Simulation summary

[r²SCAN] hexagonal Bi2VTi6 (P-62m): DOS at the Fermi level = 0.82 per eV per atom
[r2SCAN+rVV10] triclinic C6H8GdNO9S (P-1): elastic constant C44 = 2.9 GPa, elastic constant C55 = 27.3 GPa, elastic constant C66 = 10.8 GPa, elastic constant C14 = 3.7 GPa, elastic constant C15 = 1.7 GPa, elastic constant C16 = -0.5 GPa